Calculated properties

| Formula | Space group | System | Theory | Remark | Result |
|---|---|---|---|---|---|
| monoclinic zirconia | P21/c | point defect Bi_Zr | DFT-HSE06 | this method missed its lab check | highest stable charge 1 e; lowest stable charge -1 e |
| zinc-blende InAs | F-43m | O on As's site | r²SCAN+rVV10 with HSE06 band edges | this method missed its lab check | highest stable charge 1 e; lowest stable charge 0.00 e |
| ferroelectric orthorhombic hafnium oxide | - | point defect P_O, site 4a, local environment Hf: 3, O: 1, mean bond length at the site 2.21 Å | r²SCAN with HSE06 band edges | a further charge may be stable; this method missed its lab check | highest stable charge 7 e; lowest stable charge -1 e |
| wurtzite CdSe | P63mc | Ti on Cd's site | DD-RSH-CAM | this method missed its lab check | highest stable charge 2 e; lowest stable charge 0.00 e |
| monoclinic As2Se3 | P21/c | interstitial Al | r²SCAN+rVV10 with HSE06 band edges | a lower state may be missing; a further charge may be stable | highest stable charge 3 e; lowest stable charge 1 e |
| hexagonal La2O3 | P-3m1 | Cr on La's site | DFT-HSE06 | this method missed its lab check | highest stable charge 3 e; lowest stable charge -3 e |
| ferroelectric lithium tantalate | R3c | point defect Si_i | r²SCAN with HSE06 band edges | a lower state may be missing; the guest may have taken a host atom's site; a charge may not be stable; a further charge may be stable | highest stable charge 4 e |
| tetragonal GeSi3 | P-4m2 | point defect Mg_i, ordered alloy | r²SCAN with HSE06 band edges | a lower state may be missing; a further charge may be stable; this method missed its lab check | highest stable charge 2 e; lowest stable charge 0.00 e |